DFT results

Ga<sub>2</sub>BeO<sub>4</sub> [R-3, no. 148] by r2SCAN => volume per atom 11 Å3/atom
Ba4Sb2Te [Pnma] by r2SCAN+rVV10 => volume per atom 44 Å3/atom